## α-cristobalite SiO2(101) with 4.9 single silanols per nm², band of the Si-O stretch of OH bonded to Si (mixed with the motion of the slab's own bonds; bend of OH bonded to Si; 3 modes per cell) at the reacting site after the step Hf-O-H* + HfCl4 → Hf-O-HfCl3* + HCl (earlier: HfCl4 binds at O-H and loses Cl as HCl, then H2O replaces the grafted group's Cl with OH, releasing HCl (three times)), 1.6 nm² cell
r²SCAN+rVV10 results
remark: the product may have lower forms
mean length of the stretching bonds: 1.619 Å
Cartesian force constant between the bond's two atoms (along the bond): 28.1 eV/Å²
share of the named motion in the band: 44 %

## β-Si3N4(0001) covered with NH2 (6.0 nm⁻²) and NH (6.0 nm⁻²), band of the antisymmetric N-H stretch of weakly hydrogen-bonded NH2 bonded to Si (4 modes per cell) at the reacting site after the step N-H* + MoF6 → N-MoF5* + HF, supercell cross-section 1.5 nm²
rev-vdW-DF2 results
remark: the product may have lower forms
mean length of the stretching bonds: 1.019 Å

## p(2×2) asymmetric-dimer phase of bare Si(100), band of the symmetric C-H stretch of CH3 bonded to Si (3 modes per cell) at the reacting site after the step SiMe3(NMe2) → SiMe3* + NMe2*, supercell cross-section 1.2 nm²
r²SCAN+rVV10 results
remark: the product may have lower forms
mean length of the stretching bonds: 1.095 Å
Cartesian force constant between the bond's two atoms (along the bond): 29.8 eV/Å²

## amorphous HfO2 with 6.7 F per nm², band of the antisymmetric Hf-F stretch of F bonded to two Hf (mixed with the skeletal bend at Hf bonded to five F and O; one mode per cell), 1.2 nm² cell
PBEsol results
remark: one small patch, and a learned potential made the glass
mean length of the stretching bonds: 2.113 Å

## AlN(10-10) with NH2 and H coadsorbed one per site on all first-layer Al and N atoms respectively, band of the symmetric C-H stretch of CH3 bonded to C (3 modes per cell) at the reacting site after the step N-H* + Hf(NEtMe)4 → N-Hf(NEtMe)3* + HNEtMe, supercell cross-section 0.9 nm²
rev-vdW-DF2 results
remark: the product may have lower forms
mean length of the stretching bonds: 1.102 Å

## amorphous Al2O3 slab bearing 7.2 OH per square nanometer of surface, band of the Al-O stretch of OH bonded to Al (mixed with the bend of OH bonded to Al; the 3rd highest in wavenumber of 3 such; one mode per cell), supercell cross-section 1.1 nm²
r²SCAN+rVV10 results
remark: one small patch, and a learned potential made the glass
mean length of the stretching bonds: 1.789 Å
Cartesian force constant between the bond's two atoms (along the bond): 13.5 eV/Å²

## OH-terminated monoclinic ZrO2(-111) (4.5 bridging OH nm⁻²), band of the O-H stretch of OH bonded to two Zr (6 modes per cell), supercell cross-section 1.3 nm²
rev-vdW-DF2 results
mean length of the stretching bonds: 0.975 Å

## OH-functionalized 4H-SiC(0001) with one group per top-layer Si atom, band of the Si-O stretch of OH bonded to Si (mixed with the motion of the slab's own bonds; 2 modes per cell) at the reacting site before the step O-H* + SiMe3(NMe2) → O-SiMe3* + HNMe2, supercell cross-section 1.0 nm²
PBEsol results
remark: an idealized termination
mean length of the stretching bonds: 1.665 Å

## H-saturated Ge(100)-2×1 (two H per dimer, one on each Ge), band of the antisymmetric C-H stretch of CH3 bonded to N (the higher in wavenumber of 2 such; 3 modes per cell) at the reacting site after the step Ge-H* + Hf(NMe2)4 → Ge-Hf(NMe2)3* + HNMe2, supercell cross-section 1.3 nm²
r²SCAN+rVV10 results
remark: the product may have lower forms
mean length of the stretching bonds: 1.093 Å
Cartesian force constant between the bond's two atoms (along the bond): 29.7 eV/Å²

## Ru(0001) (clean), band of the S-C stretch of CH2 bonded to C and S (mixed with the skeletal bend at Ru bonded to 9 Ru and S; one mode per cell) at the reacting site after the step EtSH → SEt* + H* (EtSH dissociates at a bond to H), supercell cross-section 1.0 nm²
r²SCAN+rVV10 results
remark: the product may have lower forms
mean length of the stretching bonds: 1.835 Å
Cartesian force constant between the bond's two atoms (along the bond): 8.2 eV/Å²
share of the named motion in the band: 50 %

## H-covered In0.5Ga0.5P(001)-2×2, band of the symmetric P-H stretch of PH2 bonded to P (one mode per cell) at the reacting site after the step PH3(g) + H* → PH2* + H2(g) (at a surface P atom; with one H on each dimer), supercell cross-section 1.3 nm²
PBEsol results
remark: the product may have lower forms
mean length of the stretching bonds: 1.435 Å